Relaxed structures from a DFT study of the gas-phase reaction MoOCl4 + C6H5OH → Mo(OC6H5)(OH)Cl4; second reactant: a molecular model of a phenolic hydroxyl, surface modeled: an oxidised carbon mask, or a resist

They can include metastable forms and fragments. Learned potentials proposed many of the starting structures.

A free molecule (6 C, 4 Cl, 6 H, 1 Mo and 2 O atoms, singlet), relaxed in ωB97X-D3(BJ):
19
pbc="F F F"
Mo -0.962 -1.891 1.496
Cl -2.704 -0.546 2.174
Cl -2.502 -3.372 0.73
Cl 0.632 -0.428 2.411
Cl 0.679 -3.285 0.677
O -0.831 -2.649 3.157
H -0.211 -2.369 3.844
O -0.747 -0.849 0.036
C -0.123 0.19 -0.584
C 0.83 -0.096 -1.563
H 1.062 -1.136 -1.8
C 1.458 0.97 -2.206
H 2.207 0.77 -2.976
C 1.134 2.287 -1.865
H 1.633 3.117 -2.372
C 0.179 2.548 -0.879
H -0.068 3.579 -0.613
C -0.46 1.496 -0.224
H -1.204 1.664 0.557
